Simulation summary

compound; system; theory; result
Al2CaSi2; (11-20) surface slab, roughly 8 angstroms thick; GGA-PBE; "unit-cell edge length a 7.082 Å; unit cell dimension b 7.196 Å; nearest-neighbor distance averaged over all atoms 2.584 Å; thickness d from the bottommost to the topmost atom 6.586 Å"
M-type O4TaY(010); slab thickness = 5.5 Å; GGA-PBE; electron affinity (EA) 3.0 eV